## NbNi4P16 (space group C2/c), (001) surface, ending in P over P and NiP
r²SCAN results
E_surf: 0.90 J/m²

## rhombohedral B2 Mn1 O6 Zr1(0001) slab (space group R-3, No. 148), outermost layer half a plane of Mn, subsurface BO3
r2SCAN+U results
shift of the outer Mn atoms toward the vacuum, relative to the slab midplane: -0.67 Å